Simulation summary

crystal, space group, case, functional, remark, result
Hf4TiZn5(110) surface, "P4/mmm, #123", film 4.6 angstroms in thickness, HISS+SOC, -, calculated band gap 0.00 eV
LaAuO3(100) surface, "P21/m, #11", film 15.3 angstroms in thickness, HSE06, -, ionization energy 5.20 eV
Ga2Al4AsSb5, "P3m1, #156", "Pb substitutional on Al (site 2 of 4), 1 out of 16", HSE06, doubtful, net spin moment of the cell 0.000 μB; largest spin moment on one atom 0.000 μB
Ti8C3N4, "C2/m, #12", "B substitutional on C (site 2 of 2), 1 out of 6", r²SCAN, -, density of states within about 0.4 eV of the Fermi level 0.319 states/eV per atom
K2CdGeSe2S2, C2, -, HSE06, -, volume 26.9 Å³ per atom
BaSr2Mg2As4, "C2/m, #12", -, r²SCAN, -, volume 27.7 Å³ per atom
Ti2GeN, "R-3m, #166", "neutral missing N atom, vs. pure elements, 28 atoms/cell", r²SCAN, -, formation energy 4.23 eV
CoSeS, P213, "(001) surface, 5.6 Å film", PBEsol+SOC, -, electron affinity 4.61 eV
MgPb3Sn2Te6, "P-1, #2", -, optB86b-vdW, -, calculated widest gap near the Fermi level 0.597 eV; calculated gap between filled and empty levels 0.597 eV
TlCuBiCl6, "C2, #5", -, PET-OMat-S (machine-learned potential), without LO-TO splitting, highest zone-center phonon 254 cm⁻¹
Cu2ZnSnSeTe3, Cm, "(010) surface, 12.7 Å film", HSE06, doubtful: it includes the strain energy of another functional's geometry, surface energy 0.53 J/m²
Sc2ZnSnN4, "Pm, #6", -, LDA, -, calculated widest gap near the Fermi level 0.846 eV; calculated gap between filled and empty levels 0.846 eV
HfPd2Te6, "P-3m1, #164", "Br substitutional on Te (site 2 of 3), 1 out of 24", r2SCAN+D3(BJ), -, density of states within about 0.4 eV of the Fermi level 0.435 states/eV per atom
Co4FeNi3, "P-6m2, #187", -, WC, -, density of states within about 0.4 eV of the Fermi level 0.960 states/eV per atom; spin polarisation near the Fermi level -57.40 %; largest spin moment on one atom 2.530 μB
RhCu3Ga3(0001) surface, "P63/m, #176", film 4.1 angstroms in thickness, HISS, doubtful: it includes the strain energy of another functional's geometry, surface energy 1.17 J/m²
CdZnS2, I-4m2, "In substituting for Zn, 1 in 8", r²SCAN, -, substitution energy 1.32 eV